Calculated properties

| Compound | Space group | Functional | Result |
|---|---|---|---|
| NaCr2F6 | P1 | r²SCAN+U | D$_{calc}$ 3.42 g/cc; energy relative to competing phases 32 meV/atom |
| Yb$_2$NiSi | Amm2 | r2SCAN | D$_{calc}$ 8.47 g/cc; cohesive energy 3.87 eV per atom; DOS at E$_F$ 1.216 per eV per atom |
| Pb2CdWO6 | Pc | r2SCAN | D$_{calc}$ 9.35 g/cc; energy relative to competing phases 6 meV/atom; cohesive energy 4.92 eV per atom |
| YNi3Si2 | P6/mmm | r2SCAN | D$_{calc}$ 6.48 g/cc; energy relative to competing phases 45 meV/atom; cohesive energy 5.29 eV per atom; DOS at E$_F$ 0.60 per eV per atom |
| CsSrYCl6 | P312 | PBE | D$_{calc}$ 2.44 g/cc; energy relative to competing phases -4 meV/atom; cohesive energy 4.06 eV per atom |
| VCoOsBe | F$\bar{4}$3m | r2SCAN | D$_{calc}$ 11.30 g/cc; cohesive energy 5.62 eV per atom; DOS at E$_F$ 0.07 per eV per atom |
| RbU2O6 | P4/nmm | r2SCAN | D$_{calc}$ 7.04 g/cc; energy relative to competing phases 43 meV/atom; cohesive energy 6.39 eV per atom |
| TbNiIn$_2$ | Cmcm | PBE | D$_{calc}$ 8.78 g/cc; energy relative to competing phases -2 meV/atom; DOS at E$_F$ 0.49 per eV per atom |